HKSe3(100) surface [P-1, #2], film thickness 12.6 Å; PBEsol; surface energy 0.19 J/m²
Nb4NiInC2 [P-6m2], (11-20) surface, 7.8 Å film; HSE06; density of states within about 0.2 eV of the Fermi level 0.351 states/eV per atom